According to r2SCAN, orthorhombic LaO3 (Cmcm, orthorhombic) has a formation energy of -2.3 eV/atom.
At the r2SCAN level, orthorhombic silver nickel fluoride (AgNiF3) (Cmcm, orthorhombic) shows an elongation of the equilibrium morphology of 1.12, a flatness of the equilibrium crystal shape of 1.08, a dominant facet family's share of the equilibrium crystal shape (ECS) area of 44 %, a mean specific surface energy of the Wulff polyhedron of 0.63 J/m^2, an E_form (5 nm NP) of -1.763 eV/atom and an ECS sphericity of 0.896.